DFT results

Calculations on a (001) slab of Cd5OS4 [P2_1] with r2SCAN+rVV10 yield a surface energy per unit area of 0.58 J/m².
Calculations on a (011) slab of C2F6 [C2/m] with r2SCAN+D4 yield a surface energy per unit area of 0.07 J/m².
Calculations on a (20-23) slab of Cu2ZrSn [P6_3/mmc] with r2SCAN yield a surface energy per unit area of 1.55 J/m².
Calculations on a (20-21) slab of Co7Zn [P-6m2] with r2SCAN yield a surface energy per unit area of 2.29 J/m².
With r2SCAN, we obtain for the (114) surface of Mn5Ga2Si [I4/mmm] a surface energy per unit area of 1.40 J/m².
Calculations on the (101) surface of Ca2AlVO5 [Ima2] with r2SCAN (remark: may be polar) yield a surface energy per unit area of 1.57 J/m².
Calculations on the (103) surface of CaNi2Ge2 [I4/mmm] (no spin) with PBEsol yield a surface energy per unit area of 1.12 J/m².
With r2SCAN+rVV10, we obtain for a (0001) slab of SnBi4Po7 [P-3m1] a surface energy per unit area of 0.20 J/m².